First-principles data

HfZrN2 (Pmma) by r²SCAN → λ_ep 0.428, electron mean free path at 300 K 8.110 nm
SrAg5 (F-43m, #216) by GGA-PBEsol → λ_ep 0.293, electron mean free path at 300 K 11.49 nm
IrCu3 (Pmmm, #47) by r²SCAN → λ_ep 0.428, electron mean free path at 300 K 8.845 nm
A15 Mo3Sn (Pm-3n) by r²SCAN → λ_ep 0.468, electron mean free path at 300 K 5.712 nm
PdTeSe (Pmn21) by GGA-PBEsol → λ_ep 0.753, electron mean free path at 300 K 3.627 nm
indium (I4/mmm, #139), uniaxially strained by +1.6% along [110] by r²SCAN → λ_ep 1.216, electron mean free path at 300 K 7.174 nm [experiment: unstrained In (I4/mmm): electron–phonon coupling constant = 0.805 (tunnelling)]
PdNiGeSi (Pmn2_1, #31) by r²SCAN → λ_ep 0.299, electron mean free path at 300 K 10.17 nm
VW (Amm2), on the lattice of TiW by GGA-PBEsol → λ_ep 0.550, electron mean free path at 300 K 5.224 nm
ZrWNb2 (Fm-3m, #225) by r²SCAN (remark: doubtful: two programs disagree under PBEsol) → λ_ep 1.517
tungsten mononitride (Pm-3m, #221) by GGA-PBEsol → λ_ep 0.494, electron mean free path at 300 K 7.155 nm
TiVMoIr (F-43m, #216) by r²SCAN → λ_ep 0.154, electron mean free path at 300 K 18.70 nm
CuHf3N4 (Pm-3m, #221) by r²SCAN → λ_ep 0.421, electron mean free path at 300 K 6.644 nm
YCoC2 (Amm2, #38) by r²SCAN (remark: doubtful) → λ_ep 0.261, electron mean free path at 300 K 5.269 nm
L12 TaIr3 by r²SCAN → λ_ep 0.207, electron mean free path at 300 K 21.42 nm
AuPd2Al4 (Cmmm) by r²SCAN → λ_ep 0.433, electron mean free path at 300 K 12.81 nm
Ca2Pd2Cd (Immm, #71) by GGA-PBEsol → λ_ep 0.181, electron mean free path at 300 K 18.58 nm
CaLi2 (Fd-3m, #227), using the CaAl2 cell parameters by GGA-PBEsol → λ_ep 0.497, electron mean free path at 300 K 4.107 nm
TaZrV2N4 (Pmm2, #25) by r²SCAN → λ_ep 0.381, electron mean free path at 300 K 3.347 nm
CoPtGeSi (Pmc2_1, #26) by r²SCAN → λ_ep 0.267, electron mean free path at 300 K 9.780 nm
B2 YIn (Pm-3m) by r²SCAN → λ_ep 0.272, electron mean free path at 300 K 8.473 nm
TaNb2Ge6 (C222, #21) by r²SCAN → λ_ep 0.688, electron mean free path at 300 K 4.202 nm
Y3ZrN4 (Cmmm, #65) by GGA-PBEsol → λ_ep 0.320, electron mean free path at 300 K 12.92 nm
copper dialuminide (P2/m, #10) by GGA-PBEsol → λ_ep 0.373, electron mean free path at 300 K 13.82 nm
WRu (Cmmm, #65) by GGA-PBEsol → λ_ep 0.360, electron mean free path at 300 K 11.53 nm
rutile-type iridium oxide, -1.2% isotropic strain within the (110) plane by r²SCAN → λ_ep 0.167, electron mean free path at 300 K 15.85 nm
PtCu3 (Cmmm) by GGA-PBEsol → λ_ep 0.113, electron mean free path at 300 K 32.37 nm
NbMoCuAl5 (Pmm2, #25) by r²SCAN → λ_ep 0.175, electron mean free path at 300 K 9.030 nm
Nb2CuSn (P4/mmm, #123) by GGA-PBEsol (remark: doubtful) → λ_ep 0.396
MgAuSb (F-43m, #216), using the MgPtSb cell parameters by GGA-PBEsol → λ_ep 0.156, electron mean free path at 300 K 21.69 nm
Mg2GaSi (Amm2) by r²SCAN → λ_ep 0.215, electron mean free path at 300 K 24.74 nm
Ru7Cu (Fm-3m) by GGA-PBEsol → λ_ep 0.928, electron mean free path at 300 K 2.636 nm
Mo3Ni (Cmmm, #65) by r²SCAN → λ_ep 0.666, electron mean free path at 300 K 5.322 nm